Q: What does r2SCAN give for ordered Sn0.5Ge0.125Si0.375 [Cm] ((001) in-plane biaxial strain of +1.6%)?
A: The volume per atom is 28.0 Å3/atom.

Task: estimate the CHGNet 0.3.0 (machine-learned potential) result for ordered HgSe0.75Te0.25 [R3m] ((0001) in-plane biaxial strain of +2%).
Answer: volume per atom 32.3 Å3/atom

Q: What does PBEsol give for Cd2Sn5Se3Te4 [Imm2]?
A: The volume per atom is 27.9 Å3/atom.

Task: estimate the SevenNet-l3i5 (machine-learned potential) result for SnSb3 [R-3m].
Answer: volume per atom 31.7 Å3/atom

Task: estimate the HSE06 result for Al7AsSb6 [I-4m2].
Answer: volume per atom 28.4 Å3/atom

Q: What does optB88-vdW give for Zr3Ni2Cu [Cmmm]?
A: The volume per atom is 16.5 Å3/atom.

Task: estimate the optB86b-vdW result for RhLaH6 [R-3m].
Answer: volume per atom 9.0 Å3/atom

Task: estimate the r2SCAN result for Zr4Co [Ibam].
Answer: volume per atom 20.6 Å3/atom

Task: estimate the PET-OMat-S (machine-learned potential) result for Sn4SbAs2 [Fmm2].
Answer: volume per atom 31.5 Å3/atom

Q: What does PBEsol give for Zn2Sr4N2AsP [Pm]?
A: The volume per atom is 21.5 Å3/atom.

Q: What does r2SCAN+rVV10 give for MgCaPF [P4/nmm]?
A: The volume per atom is 17.7 Å3/atom.

Q: What does TM give for Sc4C [Cmce]?
A: The volume per atom is 20.2 Å3/atom.

Task: estimate the LDA result for TiSe3 [Cmcm].
Answer: volume per atom 20.5 Å3/atom

Q: What does r2SCAN give for MgCd4Zn3S8 [P3m1] (+0.8% uniaxial strain along [0001])?
A: The volume per atom is 22.9 Å3/atom.

Task: estimate the EAM (force field) result for Au7Pt [I4/mmm].
Answer: volume per atom 16.7 Å3/atom

Task: estimate the PBEsol result for RbKCdO2 [I4mm] (-3% biaxial strain in the (001) plane).
Answer: volume per atom 21.7 Å3/atom